[r²SCAN+rVV10] CdInBr₃ (Cmcm, no. 63): modulus of elasticity in shear = 11 GPa, Young's modulus = 29 GPa
[HSEsol] SnSO₄ (Pnma, no. 62): computed Eg = 5.46 eV
[r²SCAN] La₂WN₃ (Immm, no. 71): crystal density = 8.71 g/cm³, formation energy ΔEcp relative to the most competing phases = 57 meV/atom, DOS at EF = 0.38 per eV per atom
[r²SCAN+rVV10, with faces that a learned potential relaxed and DFT didn't] Fe₄SnSe₉ (P1̄, no. 2): formation energy of a 5 nm nanoparticle from MLIP-relaxed slabs (no DFT relaxation) = -0.235 eV per atom
[the study of a defect (r²SCAN+rVV10, along one configuration coordinate)] beta-HfNBr, selenium replacing bromine (Se_Br): full width at half maximum of the defect emission at room temperature = 0.46 eV, total Huang-Rhys (HR) factor of the defect centre = 17.1
[HSE06] LaInO3 (R-3): computed minimum vertical gap between the valence and conduction bands = 3.51 eV, computed band-gap energy (incl. SOC) = 3.50 eV, crystal density = 6.45 g/cm³, formation energy ΔEcp relative to the most competing phases = 95 meV/atom
[r²SCAN] AgAlHfSe₄(111) surface (P4₁22, no. 91): surface energy γ = 0.43 J/m2
[r²SCAN+U] Mg₃₂CrV₇O₄₀ (P4/m, no. 83): formation energy = -2.84 eV per atom
[r²SCAN] Tl₉GaTi₃O₁₂ (P1, no. 1): formation energy = -1.81 eV per atom
[r²SCAN+rVV10] AgIn₃₁P₃₁I (R3m, no. 160): mean atomic volume = 25.7 Å³/atom
[r²SCAN] MgAl₁₀O₁₅ (P3, no. 143): crystal density = 3.64 g/cm³, E_coh per atom = 6.19 eV per atom
[r²SCAN] MoIrPt₂ (I4/mmm, no. 139): mean atomic volume = 14.9 Å³/atom